{"compound": "zinc-blende GaAs", "system": "manganese at the gallium position (Mn_Ga), charge -1, spin 5/2, about Td symmetry, nucleus: As with 4 Ga at 2.45 to 2.46 Å, 10.13 Å from the atom with the most spin, mean of 12 alike", "method": "DD-PBE0 on HSE06 geometries", "quadrupole coupling constant e²qQ/h of ⁷⁵As [MHz]": -3.22, "spin-up minus spin-down electron count in the atom's Voronoi cell [electrons]": 0.002}